Simulation summary

## NaIn3As2Se2 in P-4m2
SG4 results
lowest ω$_{opt}$(Γ) (< 0 if imaginary): 35.49 1/cm

## Li8Pb in I4/mmm
vdW-DF-C09 results
lowest ω$_{opt}$(Γ) (< 0 if imaginary): 106.8 1/cm

## CaLiGa$_3$ in I$\bar{4}$m2
PET-MAD-S 1.6 (machine-learned potential) results
lowest ω$_{opt}$(Γ) (< 0 if imaginary): 90.62 1/cm

## C$_4$H$_{11}$NO$_2$Te in Pmn2$_1$
SevenNet-0+D3(BJ) (machine-learned potential) results
remark: doubtful: it relaxed to a cell whose proportions differ from the given one's by over 8%
lowest ω$_{opt}$(Γ) (< 0 if imaginary): -30.20 1/cm

## Ti$_3$Co$_4$Ag in R$\bar{3}$m
PET-OMat-S (machine-learned potential) results
lowest ω$_{opt}$(Γ) (< 0 if imaginary): 112.6 1/cm

## C12H4F4Br2O2 in P-1
rVV10 results
lowest ω$_{opt}$(Γ) (< 0 if imaginary): 35.12 1/cm

## Mn$_3$Fe$_4$ in I4/mmm
MEAM (force field) results
lowest ω$_{opt}$(Γ) (< 0 if imaginary): 113.3 1/cm

## WCrIr$_6$ in P4/mmm
MACE-MPA-0 (machine-learned potential) results
lowest ω$_{opt}$(Γ) (< 0 if imaginary): 107.7 1/cm

## Li3AcAs2 in P-3m1
SevenNet-l3i5 (machine-learned potential) results
lowest ω$_{opt}$(Γ) (< 0 if imaginary): 82.10 1/cm

## YCd$_4$ in Pmma
PET-OMat-S (machine-learned potential) results
lowest ω$_{opt}$(Γ) (< 0 if imaginary): 34.66 1/cm

## C$_{10}$H$_6$B$_2$F$_4$N$_4$ in C2/m, at 4 GPa
HSE06+D3(BJ) results
lowest ω$_{opt}$(Γ) (< 0 if imaginary): 91.36 1/cm

## MgTaRuIr in F$\bar{4}$3m
DFT (PBEsol) results
lowest ω$_{opt}$(Γ) (< 0 if imaginary): 156.0 1/cm

## Ag$_8$Fe in I4/mmm
EAM (force field) results
remark: not the ground state
lowest ω$_{opt}$(Γ) (< 0 if imaginary): 88.53 1/cm

## cubic perovskite strontium titanate
DFT (r2SCAN) results
lowest ω$_{opt}$(Γ) (< 0 if imaginary): -84.97 1/cm
mean clamped-ion dielectric constant: 5.639
zero-frequency electronic refractive index (directional average): 2.375
n$_e$ − n$_o$: 0.000
experimental value: electronic permittivity = 5.2 (perovskite), refractive index = 2.49 (average index); SrTiO3 (phase not stated): size of the birefringence = 0.001 (single crystal, 99% 18O-substituted, ferroelectric, approximate low-temperature maximum, zero field, rotating analyzer)

## In$_5$Al$_2$P$_5$As$_2$ in Imm2
SevenNet-0+D3(BJ) (machine-learned potential) results
lowest ω$_{opt}$(Γ) (< 0 if imaginary): 35.08 1/cm

## Np in P4/nmm
SOGGA11 results
lowest ω$_{opt}$(Γ) (< 0 if imaginary): 84.97 1/cm

## Fe2Pd3Pt2Ni in Pmm2
EAM (force field) results
lowest ω$_{opt}$(Γ) (< 0 if imaginary): 75.47 1/cm

## willemite-II silicon nitride in I$\bar{4}$3d
DFT (PBEsol) results
lowest ω$_{opt}$(Γ) (< 0 if imaginary): 273.1 1/cm
mean clamped-ion dielectric constant: 4.732
zero-frequency electronic refractive index (directional average): 2.175
n$_e$ − n$_o$: 0.000
experimental value: Si3N4 (amorphous): electronic permittivity = 4.2, refractive index = 2 (transparent range)

## TiPtRu2Si4 in Pm
MACE-MPA-0 (machine-learned potential) results
lowest ω$_{opt}$(Γ) (< 0 if imaginary): 86.58 1/cm

## TiBiO3 in Pm-3m
PET-OMat-S (machine-learned potential) results
lowest ω$_{opt}$(Γ) (< 0 if imaginary): -86.05 1/cm

## La$_6$IrO$_{12}$ in R$\bar{3}$
SevenNet-l3i5+D3(BJ) (machine-learned potential) results
lowest ω$_{opt}$(Γ) (< 0 if imaginary): 78.68 1/cm

## neptunium triiodide in P6$_3$/m
DFT (PBEsol) results
remark: not the ground state
lowest ω$_{opt}$(Γ) (< 0 if imaginary): 55.03 1/cm

## TiRu5CoAl5 in I-4m2
DFT (PBEsol) results
lowest ω$_{opt}$(Γ) (< 0 if imaginary): 129.2 1/cm

## Sc2SbTe in R-3m
DFT (PBEsol) results
lowest ω$_{opt}$(Γ) (< 0 if imaginary): 119.8 1/cm

## Co$_2$Ag in I4/mmm
PET-OMat-S (machine-learned potential) results
lowest ω$_{opt}$(Γ) (< 0 if imaginary): 110.1 1/cm

## V$_6$SnPb in Pm$\bar{3}$
SevenNet-0 (machine-learned potential) results
lowest ω$_{opt}$(Γ) (< 0 if imaginary): 66.59 1/cm

## IrCuNi$_2$Al$_4$ in R$\bar{3}$m
DFT (PBEsol) results
lowest ω$_{opt}$(Γ) (< 0 if imaginary): 84.32 1/cm

## MgSbAlTe$_4$ in I$\bar{4}$
PET-OMAD-S (machine-learned potential) results
lowest ω$_{opt}$(Γ) (< 0 if imaginary): 37.99 1/cm

## C$_{14}$H$_{14}$N$_4$O$_4$ in P$\bar{1}$, at 2 GPa
r2SCAN+D3(BJ) results
lowest ω$_{opt}$(Γ) (< 0 if imaginary): 87.77 1/cm

## Rb2K2ZnBi2 in R-3m
N12 results
lowest ω$_{opt}$(Γ) (< 0 if imaginary): 15.45 1/cm

## Nb$_3$Ru$_4$Zn in R$\bar{3}$m
PET-OMat-S (machine-learned potential) results
lowest ω$_{opt}$(Γ) (< 0 if imaginary): 113.2 1/cm

## CaNiSn in P4/nmm
DFT (PBEsol) results
lowest ω$_{opt}$(Γ) (< 0 if imaginary): 22.62 1/cm